Computed values

Formula; Space group; System; Method; Remark; Result; experiment
TbH2 (terbium dihydride); Fm-3m, cubic; -2.25% biaxial strain in the (111) plane; LDA (VWN); not the ground state; magnetic moment 1.97 μB per atom; -
ordered GeS0.25Se0.75; Pm, monoclinic; +1% uniaxial strain along [001]; rev-vdW-DF2; -; electron effective mass 0.24 electron masses; -
BaCaTi2O6; Amm2; -1.5% biaxial strain in the (001) plane, other dimensions held; DFT-r2SCAN; -; "hole mass (harmonic mean over directions) 1.269 m_e; energy relative to the unstrained cell 8.051 meV/atom; mean in-plane stress, positive in tension -6.766 GPa"; -
RbCuTiN2; P-4m2, tetragonal; -0.75% uniaxial strain along [001]; DFT-PBEsol; -; volume 16.2 Å³ per atom; -
ZnHfP2; R3m; -; LAK; -; volume 23.6 Å³ per atom; -
AlBAs2; R3m, rhombohedral; on the lattice of GaBAs2; DFT-HSE06; -; theoretical smallest direct gap 1.363 eV; -
FeCoNi2B2; Fmm2, orthorhombic; -; DFT (LDA); -; magnetic moment 0.46 μB per atom; -
TaMoAs2Cl2; Cm, monoclinic; -; DFT (LDA); -; density of states within about 0.2 eV of the Fermi level 0.477 states/eV per atom; -
YAl3N4; Pm, monoclinic; -; rSCAN; doubtful: it includes the strain energy of another functional's geometry; formation energy -1.50 eV per atom; -
AlW7; Cmmm; -; DFT-PBEsol; -; bulk modulus 287 GPa; -
CSi7; R3m, rhombohedral; -; DFT-PBEsol; -; density of states within about 0.2 eV of the Fermi level 0.089 states/eV per atom; -
Ag2In2Sn; Cm, monoclinic; -; DFT-PBE; doubtful: the k-mesh, or the interpolation on it, may be too coarse; density of states within about 0.2 eV of the Fermi level 0.403 states/eV per atom; -
LaS2 (lanthanum disulfide); P4/nmm, tetragonal; -; DFT-r2SCAN; -; density of states within about 0.2 eV of the Fermi level 0.154 states/eV per atom; -
ordered Pb3SnSe1.5Te2.5; Amm2, orthorhombic; -; DFT-PBEsol; -; volume 30.9 Å³ per atom; -
ordered Hf0.2Ti0.8Se2; P-3m1, trigonal; -; PBE+D3(BJ); -; "lattice constant a 3.534 Å; lattice constant c 29.41 Å; density 6.054 g/cm³; mean distance to the nearest neighbour 2.568 Å; shortest distance from Ti to its first shell of neighbours 2.551 Å; longest distance from Ti to its first shell of neighbours 2.552 Å"; -
AlSi2O6; C222; -3% biaxial strain in the (001) plane; DFT-PBEsol; -; "longest distance from O to its first shell of neighbours 1.731 Å; strain normal to the (001) plane 4.077 %"; -
rhombohedral chromium tribromide; -; -1% uniaxial strain along [1-100]; WC; -; magnetic moment 0.75 μB per atom; unstrained CrBr3 (BiI3 type, R-3): saturation moment per atom 0.75 μB (saturation magnetization, easy axis c)
Na3ScAs2; Cmmm, orthorhombic; -; DFT-PBEsol; -; longest distance from Na to its first shell of neighbours 2.954 Å; -
zirconium thallium carbide MAX phase; -; +1.5% biaxial strain in the (11-20) plane; DFT-PBEsol; -; volume 18.4 Å³ per atom; -
ScGa3O6; Cm, monoclinic; -; DFT-PBEsol; -; volume 11.2 Å³ per atom; -
ordered KTa0.5Nb0.5Se3; Pmm2, orthorhombic; -; MACE-MPA-0 (machine-learned potential); -; volume 29.2 Å³ per atom; -
Ba2CaHf3O9; Amm2; +1.2% uniaxial strain along [100]; PET-OMAD-S (machine-learned potential); -; "energy relative to the unstrained cell 1.743 meV/atom; uniaxial stress, positive in tension 3.287 GPa"; -
ErGa3; Pm-3m; at 15 GPa; DFT-PBEsol; -; magnetic moment 0.61 μB per atom; -
ordered CdS0.5Se0.5; Pm, monoclinic; -0.5% uniaxial strain along [100]; Stillinger-Weber (force field); -; "energy relative to the unstrained cell 0.182 meV/atom; uniaxial stress, positive in tension -0.455 GPa"; -